Calculated properties

We ran r²SCAN on an O atom (bonded to 2 In and 2 Zn at 1.97 to 2.17 Å) in a-InGaZnO4 model prepared by cooling at 3 K/ps (defect-free, quenched sample 7) (remark: such values missed their lab check; a learned potential made the glass) and found that its ¹⁷O quadrupolar coupling constant C_Q is 1.85 MHz and its quadrupole asymmetry parameter η is 0.58.